Calculated properties

- titanium vanadium oxide (TiV3O8) (Pmmm): PET-OMat-S (machine-learned potential) volume 10.4 A^3/atom
- ordered Ge0.5Sn0.5O2 (Cmmm): LDA volume 10.8 A^3/atom